SnCdTeSe (space group C2) | PET-OMAD-S (machine-learned potential) (remark: without LO-TO splitting) | maximum zone-center phonon frequency (no LO-TO splitting) 134 cm^-1